{"compound": "indium zinc oxide (amorphous, 1 In per 2 Zn)", "system": "Zn atom (bonded to 4 O at 1.94 to 2.06 Å), defect-free, quenched sample 5", "method": "LAK on r2SCAN geometries", "remark": "such values missed their lab check; a learned potential made the glass", "nuclear quadrupole coupling constant C_Q of ⁶⁷Zn [MHz]": 39.3}
{"compound": "amorphous 2:1:3 indium-gallium-zinc oxide", "system": "Zn atom (bonded to 4 O; 2.73 Å from the defect) at interstitial H (charge -1; as H on metal; nearest metals Ga at 1.6 Å, In at 1.9 Å, Zn at 2.7 Å, Zn at 3.0 Å and Ga at 3.2 Å)", "method": "DFT-r2SCAN", "remark": "such values missed their lab check; a learned potential made the glass; usually not the lowest form at this charge", "nuclear quadrupole coupling constant C_Q of ⁶⁷Zn [MHz]": -11.4, "electric field gradient asymmetry parameter": 0.89}
{"compound": "gallium zinc oxide (amorphous, 1 Ga per 5 Zn)", "system": "Zn atom (neighbours O at 1.90, 1.92, 1.96 and 2.38 Å; nearest metal Zn at 2.58 Å; 2.24 Å from the defect) at an O vacancy (charge +2; the missing O was bonded to 4 Zn; nearest metals Zn at 1.6 Å, Zn at 1.9 Å, Zn at 2.2 Å, Zn at 2.5 Å and Zn at 3.1 Å)", "method": "DFT-r2SCAN", "remark": "such values missed their lab check; a learned potential made the glass; includes a lasting rearrangement of the glass", "nuclear quadrupole coupling constant C_Q of ⁶⁷Zn [MHz]": 43.5, "electric field gradient asymmetry parameter": 0.37}
{"compound": "amorphous 1:3:6 indium-gallium-zinc oxide", "system": "Zn atom (neighbours O at 1.83, 1.88 and 1.89 Å; nearest metal Zn at 2.99 Å; 2.62 Å from the defect) at an O vacancy (charge +2; the missing O was bonded to 4 Zn; nearest metals Zn at 2.1 Å, Zn at 2.6 Å, Zn at 2.8 Å, Zn at 2.9 Å and Ga at 3.5 Å)", "method": "LAK on r2SCAN geometries", "remark": "such values missed their lab check; a learned potential made the glass", "nuclear quadrupole coupling constant C_Q of ⁶⁷Zn [MHz]": 59.2, "electric field gradient asymmetry parameter": 0.15}
{"compound": "gallium zinc oxide (amorphous, 1 Ga per 1 Zn)", "system": "Zn atom (bonded to 4 O; 3.84 Å from the defect) at an O vacancy holding one H (charge +1; as H on metal; the missing O was bonded to 2 Ga and 1 Zn; nearest metals Ga at 1.8 Å, Ga at 2.7 Å, Zn at 3.0 Å, Zn at 3.5 Å and Ga at 3.6 Å)", "method": "LAK on r2SCAN geometries", "remark": "such values missed their lab check; a learned potential made the glass", "nuclear quadrupole coupling constant C_Q of ⁶⁷Zn [MHz]": 19.7}
{"compound": "amorphous Ga-Zn oxide (Ga:Zn = 1:2)", "system": "Zn atom (neighbours O at 1.97, 2.02 and 2.03 Å; H at 1.62 Å; nearest metal Zn at 2.72 Å; 1.62 Å from the defect) at an O vacancy with one H 2.8 Å away (charge -1; as H on metal; the missing O was bonded to 3 Ga; the metals nearest to the vacant site are Ga at 1.5 Å, Ga at 1.6 Å, Ga at 2.5 Å, Zn at 3.3 Å and Zn at 3.7 Å)", "method": "DFT-r2SCAN", "remark": "such values missed their lab check; a learned potential made the glass; metals trap two of the electrons, and in HSE06 such forms are almost never as stable as charge +1", "nuclear quadrupole coupling constant C_Q of ⁶⁷Zn [MHz]": 29.4, "electric field gradient asymmetry parameter": 0.60}
{"compound": "amorphous 1:2:1 indium-gallium-zinc oxide", "system": "Zn atom (bonded to 4 O; 3.50 Å from the defect) at interstitial H (charge -1; as H on metal; nearest metals Ga at 1.7 Å, In at 2.1 Å, Zn at 3.5 Å, Ga at 3.6 Å and Ga at 3.8 Å)", "method": "DFT-r2SCAN", "remark": "such values missed their lab check; a learned potential made the glass; usually not the lowest form at this charge; includes a lasting rearrangement of the glass", "nuclear quadrupole coupling constant C_Q of ⁶⁷Zn [MHz]": 23.1, "electric field gradient asymmetry parameter": 0.40}
{"compound": "amorphous In-Zn oxide (In:Zn = 1:1)", "system": "Zn atom (bonded to 4 O at 1.89 to 2.05 Å), defect-free, quenched sample 5", "method": "LAK on r2SCAN geometries", "remark": "such values missed their lab check; a learned potential made the glass; the sign means little, as η is near 1", "nuclear quadrupole coupling constant C_Q of ⁶⁷Zn [MHz]": -20.7}
{"compound": "amorphous 1:3:2 indium-gallium-zinc oxide", "system": "Zn atom (bonded to 3 O at 1.83 to 1.99 Å), defect-free, quenched sample 8", "method": "r2SCAN with semicore states", "remark": "such values missed their lab check; a learned potential made the glass", "nuclear quadrupole coupling constant C_Q of ⁶⁷Zn [MHz]": 49.5}
{"compound": "amorphous In-Zn oxide (In:Zn = 1:5)", "system": "Zn atom (bonded to 3 O; to 5 O without the defect; 3.19 Å from the defect) at an O vacancy holding one H (charge +1; as H on metal; the missing O was bonded to 1 In and 3 Zn; nearest metals In at 2.0 Å, Zn at 2.1 Å, Zn at 2.3 Å, Zn at 3.1 Å and Zn at 3.2 Å)", "method": "HSE06 on r2SCAN geometries", "remark": "such values missed their lab check; a learned potential made the glass", "nuclear quadrupole coupling constant C_Q of ⁶⁷Zn [MHz]": 53.8}
{"compound": "amorphous 1:1:2 indium-gallium-zinc oxide", "system": "Zn atom (bonded to 4 O; 3.53 Å from the defect) at an O vacancy (charge +2; the missing O was bonded to 1 Ga and 3 Zn; nearest metals Zn at 1.7 Å, Zn at 2.4 Å, Ga at 2.4 Å, Zn at 3.0 Å and Ga at 3.3 Å)", "method": "HSE06 on r2SCAN geometries", "remark": "such values missed their lab check; a learned potential made the glass; includes a lasting rearrangement of the glass", "nuclear quadrupole coupling constant C_Q of ⁶⁷Zn [MHz]": -16.9}
{"compound": "amorphous 3:2:1 indium-gallium-zinc oxide", "system": "Zn atom (bonded to 5 O; 2.94 Å from the defect) at an O vacancy (charge 0; the missing O was bonded to 2 In, 1 Ga and 1 Zn; nearest metals Ga at 1.5 Å, In at 2.1 Å, In at 2.6 Å, Zn at 2.9 Å and Zn at 3.0 Å)", "method": "LAK on r2SCAN geometries", "remark": "such values missed their lab check; a learned potential made the glass", "nuclear quadrupole coupling constant C_Q of ⁶⁷Zn [MHz]": 31.2}
{"compound": "gallium zinc oxide (amorphous, 5 Ga per 1 Zn)", "system": "Zn atom (bonded to 4 O; 2.56 Å from the defect) at interstitial H (charge +1; as a hydroxyl; nearest metals Ga at 2.4 Å, Zn at 2.6 Å, Ga at 2.6 Å, Zn at 3.1 Å and Ga at 3.1 Å)", "method": "LAK on r2SCAN geometries", "remark": "such values missed their lab check; a learned potential made the glass; includes a lasting rearrangement of the glass", "nuclear quadrupole coupling constant C_Q of ⁶⁷Zn [MHz]": 22.0}
{"compound": "low-density a-InGaZnO4 (ρ = 4.75 g/cm³)", "system": "Zn atom (bonded to 4 O; 2.43 Å from the defect) at an O vacancy holding one H (charge -1; as H on metal; the missing O was bonded to 2 In, 1 Ga and 1 Zn; nearest metals In at 1.7 Å, Ga at 2.0 Å, In at 2.4 Å, Zn at 2.7 Å and Zn at 3.4 Å)", "method": "LAK on r2SCAN geometries", "remark": "such values missed their lab check; a learned potential made the glass; it may ionize in a larger cell; metals trap two of the electrons, and in HSE06 such forms are almost never as stable as charge +1", "nuclear quadrupole coupling constant C_Q of ⁶⁷Zn [MHz]": 25.9}
{"compound": "amorphous 1:1:4 indium-gallium-zinc oxide", "system": "Zn atom (bonded to 4 O; 3.89 Å from the defect) (the lower in coupling of 2 such) at an O vacancy with one H 4.2 Å away (charge -1; as H on metal; the missing O was bonded to 1 In and 3 Zn; the metals nearest to the vacant site are Ga at 1.5 Å, In at 1.8 Å, Zn at 2.5 Å, Zn at 2.6 Å and Zn at 3.3 Å)", "method": "DFT-r2SCAN", "remark": "such values missed their lab check; a learned potential made the glass; metals trap two of the electrons, and in HSE06 such forms are almost never as stable as charge +1", "nuclear quadrupole coupling constant C_Q of ⁶⁷Zn [MHz]": -22.7, "electric field gradient asymmetry parameter": 0.83}
{"compound": "indium zinc oxide (amorphous, 1 In per 3 Zn)", "system": "Zn atom (bonded to 4 O; 2.42 Å from the defect) at two interstitial H from a split H2 (charge 0; as one H on metal and a hydroxyl; the metals nearest to either H are Zn at 1.6 Å, Zn at 2.3 Å, Zn at 2.4 Å, Zn at 2.4 Å and Zn at 2.6 Å)", "method": "LAK on r2SCAN geometries", "remark": "such values missed their lab check; a learned potential made the glass", "nuclear quadrupole coupling constant C_Q of ⁶⁷Zn [MHz]": 8.2}